Calculated properties

Q: What does PBEsol give for Au2PdIn3Sn6 [Cm] (-0.75% biaxial strain in the (100) plane)?
A: The density of states within about 0.4 eV of the Fermi energy is 0.428 states/eV per atom, the strain-induced change in total energy is 0.491 meV/atom and the average in-plane normal stress (+ tensile, − compressive) is -0.422 GPa.

Q: What does LDA give for Cr2MnSb3 [P-3m1]?
A: The density of states within about 0.4 eV of the Fermi energy is 0.744 states/eV per atom, the spin polarization around the Fermi energy is 1.73 % and the highest spin magnetic moment among all atomic sites is 2.644 μ_B.

Q: What does PBEsol give for TaNbN₂ [P-6]?
A: The density of states within about 0.4 eV of the Fermi energy is 0.132 states/eV per atom.

Task: estimate the LDA result for TaWMo₂Se₈ [Pmm2] (+2.25% shear strain between [100] and [001]) (remark: doubtful).
Answer: density of states within about 0.4 eV of the Fermi energy 0.269 states/eV per atom